Crystal, Symmetry, Functional, Result
Pb3Fe2F12, P-1, r2SCAN+U, occupation n_2p per F atom 5.6; F 2p-band center vs. VBM (occupied states) -2.53 eV
astrakhanite-type Na₂Cd(SO₄)₂·4H₂O, -, r2SCAN, occupation n_4d per Cd atom 10; Cd 4d-band center vs. VBM (occupied states) -5.77 eV; occupation n_1s per H atom 0.4; H 1s-band center vs. VBM (occupied states) -6.93 eV; occupation n_3p per S atom 1.2; S 3p-band center vs. VBM (occupied states) -5.68 eV
intermetallic Y₃Co₂Pt, P4/mmm, r2SCAN, occupation n_4d per Y atom 2.2; occupied Y 4d band centre relative to E_F -2.06 eV; occupation n_5d per Pt atom 9.0; occupied Pt 5d band centre relative to E_F -3.53 eV; occupation n_3d per Co atom 7.8; occupied Co 3d band centre relative to E_F -1.73 eV
bismuth indium sulfide BiIn₂S₄, Imma, r2SCAN+rVV10, occupation n_3p per S atom 4.6; occupied S 3p band centre relative to E_F -4.20 eV
intermetallic Pd₆Pt₅In, Cmmm, r2SCAN, occupation n_4d per Pd atom 9.3; occupied Pd 4d band centre relative to E_F -2.71 eV; occupation n_5d per Pt atom 9.0; occupied Pt 5d band centre relative to E_F -2.96 eV; occupation n_5s per In atom 1.1; occupied In 5s band centre relative to E_F -6.73 eV
intermetallic FeCoSn₄, I422, r2SCAN, occupation n_3d per Fe atom 6.8; occupied Fe 3d band centre relative to E_F -2.67 eV; occupation n_3d per Co atom 7.9; occupied Co 3d band centre relative to E_F -2.20 eV; occupation n_5s per Sn atom 1.5; occupied Sn 5s band centre relative to E_F -7.31 eV
sodium manganese indium selenide Na₂MnInSe₄, P2/m, r2SCAN, occupation n_3d per Mn atom 5.2; occupied Mn 3d band centre relative to E_F -3.37 eV; occupation n_5s per In atom 1.0; occupied In 5s band centre relative to E_F -6.30 eV; occupation n_5p per In atom 1.6; occupation n_4p per Se atom 4.9
thallium yttrium telluride Tl₉YTe₆, I4/m, r2SCAN+rVV10, occupation n_6s per Tl atom 1.8; Tl 6s-band center vs. VBM (occupied states) -5.18 eV; occupation n_6p per Tl atom 1.2; occupation n_4d per Y atom 1.8; occupation n_5s per Te atom 1.7; Te 5s-band center vs. VBM (occupied states) -10.68 eV